cubic TlBr (space group F-43m, No. 216) | revPBE | electron band mass 0.72 mₑ; vs measured: TlBr (CsCl structure, Pm-3m): electron mass = 0.525 m_e (polaron mass, R point)
cubic RuSi (space group P213, No. 198), fixed FeSi cell | DFT (r2SCAN) (remark: doubtful: the gap is so narrow that the bands may be inverted) | electron band mass 0.62 mₑ
CaZn3O4 (space group Amm2), +1% biaxial strain in the (010) plane | DFT (LDA) | electron band mass 0.24 mₑ
monoclinic Cs2HgCl4 (space group P21, No. 4) | GLLB-SC | electron band mass 0.94 mₑ
trigonal AlBiO4 (space group P3221, No. 154), fixed AlSbO4 cell | PBE+D3(BJ) | electron band mass 0.66 mₑ
AgBS2 (space group I-42d) | DFT-PBEsol | electron band mass 0.37 mₑ
tetragonal KLiHI (space group P4mm, No. 99), under biaxial strain of +3% in the (100) plane | PBE+D3(BJ) | electron band mass 0.62 mₑ
monoclinic CdSiO3 (space group Cm, No. 8), fixed ZnSiO3 cell | DFT (r2SCAN) | electron band mass 0.34 mₑ
orthorhombic MgCrO4 (space group Cmcm, No. 63), uniaxially strained by +1% along [001] | DFT-PBEsol | electron band mass 2.66 mₑ
tetragonal GaPO4 (space group I-4, No. 82) | DFT (LDA) | electron band mass 1.01 mₑ
rhombohedral ordered ZnS0.8Se0.2 (space group R3m, No. 160), under 6 GPa pressure | DFT-PBEsol | electron band mass 0.17 mₑ
tetragonal Sc2BiO4I (space group P4/mmm, No. 123) | mBJ | electron band mass 1.02 mₑ